Calculated properties

When an O-vacancy–N complex near the interface of SiO2 on the basal polar faces of 4H-SiC (in a-SiO2 0.7 Å from interface 2, the C-face 4H-SiC(000-1)/a-SiO2 interface) is calculated with HSE06 hybrid DFT (remark: one site in one model; this method missed its lab check), the transition level above valence band of 4H-SiC (+1/0) is 0.67 eV and the transition level above valence band of 4H-SiC (0/-1) is 2.06 eV.
We ran TASK on interstitial hydrogen near the 4H-SiC(0001)/Al2O3 interface (depth 2.4 Å in the amorphous Al2O3 from interface 2 with the C-face (000-1) 4H-SiC, bonds to 1 O when charged +1, to 2 Al when charged -1) (remark: one site in one model; one charge is only metastable; the H stays a proton, with its electrons on the stack's own atoms; its depth differs with its charge; the same calculation in HSE06 missed its lab check) and found that its transition level above valence band of 4H-SiC (+1/0) is 4.06 eV and its transition level above valence band of 4H-SiC (0/-1) is -1.66 eV.